{"compound": "missing Ga atom near the Al2O3/Ga-terminated GaAs(001) interface", "system": "site 0.8 Å inside GaAs from interface 1, where the upper (001) face of GaAs, terminated by cations, meets Al2O3, with 2 As and 2 O nearest neighbours", "method": "HSE", "remark": "one site in one model; this method missed its lab check", "ε(-1/-2) − E_VBM, GaAs [eV]": 1.23, "energy from the -1/-2 defect transition level up to the GaAs CBM [eV]": 0.02, "(-1/-2) charge transition level above the VBM of amorphous Al2O3 [eV]": 3.99, "(-1/-2) charge transition level below the CBM of amorphous Al2O3 [eV]": 1.45}
{"compound": "Ga at the As site near the GaAs(110) interface with HfO2 on top", "system": "interface 1, upper (110) surface of GaAs adjoining HfO2: site 3.1 Å within GaAs, bonded to 4 Ga", "method": "r²SCAN", "remark": "one site in one model; one charge is only metastable; includes a wider rearrangement of the stack; not converged with the cell's size; the same calculation in HSE06 missed its lab check", "ε(+2/+1) − E_VBM, GaAs [eV]": -0.33, "ε(+2/0) − E_VBM, GaAs [eV]": -0.19}